First-principles data

bare Rh(111), ordered monolayer of the phosphonic acid C12H11O3P (R-PO(OH)2 → RPO3H* + ½ H2, R = biphenyl-4-yl), 3.22 molecules per nm², 1 per cell; rev-vdW-DF2; average number of bonds to the surface: 2 per molecule; average adsorbate–substrate bond length d(O–Rh): 2.12 Å
adsorbate-free Ta(110) surface, ordered monolayer of the thiol C12H10S (R-SH → RS* + ½ H2, R = biphenyl-4-yl), 5.21 × 10¹⁴ molecules/cm², 2 per cell; rev-vdW-DF2; average number of bonds to the surface: 3.5 per molecule; average adsorbate–substrate bond length d(S–Ta): 2.54 Å
uncoated wurtzite-phase ZnO (10-10), ordered monolayer of the thiol C6HF5S (R-SH → RS* + H*, R = pentafluorophenyl, H* on a surface anion), 2.98 × 10¹⁴ molecules/cm², 1 per cell; rev-vdW-DF2; average number of bonds to the surface: 2 per molecule; average adsorbate–substrate bond length d(S–Zn): 2.42 Å